First-principles data

[DFT (r2SCAN)] amorphous InGaZnO₄ quenched at 3 K/ps, O atom (bonded to 3 In and 1 Ga; 3.84 Å from the defect) at an O vacancy (charge 0; the missing O was bonded to 3 In; nearest metals In at 1.7 Å, In at 2.1 Å, In at 2.4 Å, Ga at 2.9 Å and Ga at 3.5 Å) (remark: such values missed their lab check; a learned potential made the glass): quadrupole coupling C_Q of ¹⁷O = 1.72 MHz, field-gradient asymmetry η = 0.87